DFT results

crystal, space group, case, functional, remark, "E_ads per N atom (vs. ½ N2, negative = exothermic, ZPE excluded) [eV]"
MoSi2, "I4/mmm, no. 139", "self-supporting film (orientation (110), thickness 2.94 nm), slab of 13 atomic layers, ordered N adlayer (5.6 atoms/nm²) on the top surface", PBEsol on rescaled r²SCAN geometries, not checked against measurements, -0.63
CoSi, "P2_13, no. 198", "self-supporting film (orientation (100), thickness 1.1 nm), film of 20 atomic layers, two mixed Co/Si surfaces cut 0.87 Å above the underlying Co/Si layer, top surface covered with an ordered nitrogen adlayer of 5.2 atoms nm⁻²", PBEsol on rescaled r²SCAN geometries, not checked against measurements, 0.11